crystal & space group & case & theory & remark & result \\
\hline
MgO & Fm-3m & interstitial H, net spin 1 μB at charge 0 and 0 μB at charge -1 & HSE06 hybrid DFT & one charge is never the lowest (negative U); such barriers missed their lab check, and real ones can be far lower & classical electron capture barrier at charge 0 from the configuration coordinate diagram 0.02 eV; electron capture barrier from Marcus theory (initial charge state 0) 0.03 eV; E$_{b}$,p (classical, CC diagram, q = -1 before capture) 1.09 eV; E$_{b}$ (Marcus), hole capture, q = -1 0.64 eV \\
α-cristobalite SiO2(101) with 4.9 single silanols per nm² & - & band of the O-H stretch of weakly hydrogen-bonded OH bonded to Si (the higher in wavenumber of 2 such; 2 modes per cell) at the reacting site before the step O-H* + Si(nPr)Cl3 → O-Si(nPr)Cl2* + HCl, 1.6 nm² cell & r²SCAN+rVV10 & - & average interatomic distance in the bonds that stretch 0.964 Å; Cartesian interatomic force constant along the bond 48.9 eV/Å²; H···O hydrogen bond distance 2.55 Å \\
polar orthorhombic Hf$_{0.75}$Zr$_{0.25}$O$_{2}$ (space group 29) with cation-site Ba at 6.25% and compensating O vacancies on 3.12% of the O sublattice & - & cell and ions relaxed to zero stress, single Hf$_{23}$Zr$_{7}$Ba$_{2}$O$_{62}$ SQS cell & DFT-LDA & not checked against measurements & mean high-frequency relative permittivity 5.19 \\
amorphous In-Ga oxide (In:Ga = 1:2) & - & Ga atom (neighbours O at 1.82, 1.86, 1.88 and 1.89 Å; nearest metal Ga at 3.04 Å; 2.93 Å from the defect) at an O vacancy with one H 3.7 Å away (charge 0; as H on metal; the missing O was bonded to 3 Ga; the metals nearest to the vacant site are Ga at 1.7 Å, In at 2.2 Å, In at 2.3 Å, In at 3.0 Å and Ga at 3.4 Å) & r2SCAN meta-GGA & a learned potential made the glass; this form is never the stable one in HSE06 & s contribution to the local spin moment in the PAW sphere 0.005 electrons; p contribution to the atom's net spin in its projector augmented-wave (PAW) sphere 0.005 electrons; d contribution to the atomic spin moment inside the PAW sphere 0.001 electrons \\